DFT results

Crystal; Case; Method; Remark; Energy relative to O on the surface [eV]
subsurface interstitial O under the Si-terminated Mo3Si(110) surface; the most weakly bound atom of an adsorbed layer of 10.3 O atoms/nm² (7 per cell), with the others left on the surface, most stable site up to 2.15 Å deep; RPBE on rescaled rev-vdW-DF2 geometries; "the same calculation in rev-vdW-DF2 missed its lab check on pure metals; metastable, as a structure with another adatom moved lies over 1 eV lower"; 2.10
O occupying interstitial sites beneath the TiN(100) surface; O coverage 5.6 atoms/nm² (4 per cell), most weakly bound atom at its most stable subsurface site within 2.15 Å of the surface, the rest staying adsorbed; rev-vdW-DF2; "this method missed its lab check on pure metals; a host atom moved far off its site; reference state: metastable, as a structure with a displaced host atom lies lower"; 2.39
atomic oxygen incorporated interstitially just below the Al-terminated (100) facet of NiAl; O coverage 10.6 atoms/nm² (7 per cell), most weakly bound atom at its most stable subsurface site within 2.15 Å of the surface, the rest staying adsorbed; RPBE on rescaled rev-vdW-DF2 geometries; "the same calculation in rev-vdW-DF2 missed its lab check on pure metals; the layer reconstructs the surface, and other reconstructions may be lower; a whole plane shifted sideways, so it may depend on the slab's size; metastable, as a structure with a displaced host atom lies lower; reference state: metastable, as a structure with a displaced host atom lies lower"; 1.53
interstitial O in the subsurface region of the Mo/Si-terminated tetragonal MoSi2(110) surface; weakest-bound O at 9.3 atoms/nm² (5/cell), most stable site at 2.15–4.3 Å depth, others still adsorbed; RPBE on rescaled rev-vdW-DF2 geometries; the same calculation in rev-vdW-DF2 missed its lab check on pure metals; 3.20
subsurface interstitial O under the Sc-terminated ScSi(010) surface; axes c < a < b, the most weakly bound atom of an adsorbed layer of 10.3 O atoms/nm² (6 per cell), with the others left on the surface, most stable site up to 2.15 Å deep; BEEF-vdW on rescaled rev-vdW-DF2 geometries; "the same calculation in rev-vdW-DF2 missed its lab check on pure metals; a whole plane shifted sideways, so it may depend on the slab's size; metastable, as a structure with another adatom moved lies lower; reference state: metastable, as a structure with a displaced host atom lies lower"; 0.68
Al-terminated θ-CuAl2(001) with subsurface interstitial O; weakest-bound O at 5.5 atoms/nm² (4/cell), most stable site at 2.15–5 Å depth, others still adsorbed; RPBE on rescaled rev-vdW-DF2 geometries; the same calculation in rev-vdW-DF2 missed its lab check on pure metals; 1.20
interstitial oxygen just below the Co/Si-terminated (100) surface of CoSi; O coverage 10.3 atoms/nm² (8 per cell), most weakly bound atom at its most stable subsurface site within 2.15 Å of the surface, the rest staying adsorbed; BEEF-vdW on rescaled rev-vdW-DF2 geometries; "the same calculation in rev-vdW-DF2 missed its lab check on pure metals; reference state: metastable, as a structure with a displaced host atom lies lower"; 1.26